Calculated properties

the reaction SiH3Cl* → SiH3* + Cl* on Si-terminated PtSi(011) (axes b < a < c) precovered with 6.3 Cl per nm², 1.58 nm² cell / rev-vdW-DF2 (remark: this method missed its lab check on clean surfaces' barriers; the surface itself rearranges) / activation barrier from the adsorbed reactant: 1.87 eV / energy of the transition state relative to the gas-phase reactant: 1.61 eV / energy of the transition state less that on the clean surface, both relative to the gas: 1.49 eV
ligand dissociation Ti(CH₃CH(CH₃)O)* → Ti* + CH₃CH(CH₃)O* on the mixed Si/Ti-terminated (0001) face of Ti₅Si₃ / r2SCAN+rVV10//rev-vdW-DF2 (remark: the same calculation in rev-vdW-DF2 missed its lab check; run without spin, with rev-vdW-DF2's change with spin added; the program warned about an electronic state) / activation barrier from the adsorbed reactant: 0.72 eV
dissociation of adsorbed HCOOH into adsorbed COOH and H on (CH₃)₃CN-precovered Mo(321) (3.0 (CH₃)₃CN per nm²), 1.67 nm² surface supercell / optB88-vdW//rev-vdW-DF2 (remark: the same calculation in rev-vdW-DF2 missed its lab check on clean surfaces' barriers; the layer rearranges into a lower form than its reference; the layer has a lower arrangement that the search missed; counts from the reactant's rearranged layer; the search may have missed a lower arrangement of the layer) / activation barrier from the adsorbed reactant: 0.27 eV / reverse activation barrier from the separately adsorbed products: 0.96 eV
reaction Al(EtCp)* → Al* + (EtCp)* on Al/Ru-terminated RuAl(110) / optB88-vdW//rev-vdW-DF2 (remark: the same calculation in rev-vdW-DF2 missed its lab check; the barrier may be too low, as DFT didn't follow the whole path; DFT didn't follow the whole path) / activation barrier from the adsorbed reactant: 0.58 eV / energy of the transition state relative to the gas-phase reactant: -2.62 eV
the reaction AlH(CH3)2* → AlH(CH3)* + CH3* on Al/Rh-terminated RhAl(110) precovered with 3.0 CH2CHCH2 per nm², 1.01 nm² cell / rev-vdW-DF2 (remark: this method missed its lab check on clean surfaces' barriers; the saddle has no imaginary mode on a rigid slab) / activation barrier from the adsorbed reactant: 0.96 eV / reverse activation barrier from the separately adsorbed products: 0.85 eV / energy of the transition state relative to the gas-phase reactant: -1.42 eV
reaction C6H6* → cyclo[CCHCHCHCHCH]* + H* on Si/Ti-terminated C54-TiSi2(131) (axes a < b < c) / RPBE//rev-vdW-DF2 / activation barrier from the adsorbed reactant: 1.57 eV / energy of the transition state relative to the gas-phase reactant: 1.47 eV
surface reaction CH₃CHCH₂(a) → CH₃CHCH(a) + H(a) on the Si termination of CoSi₂(111) in the presence of 16.1 preadsorbed Si atoms per nm², 1.12 nm² surface supercell / rev-vdW-DF2 (remark: this method missed its lab check on clean surfaces' barriers; the barrier may be too high, as the path starts above the reactants' lowest state) / activation barrier from the adsorbed reactant: 1.67 eV / reverse activation barrier from the separately adsorbed products: 1.34 eV / energy of the transition state relative to the gas-phase reactant: 0.43 eV / energy of the transition state less that on the clean surface, both relative to the gas: 0.40 eV
reaction C2* → 2 C* on Al/Cu-terminated θ-CuAl2(101) / rev-vdW-DF2 (remark: this method missed its lab check; the surface itself rearranges) / activation barrier from the adsorbed reactant: 1.51 eV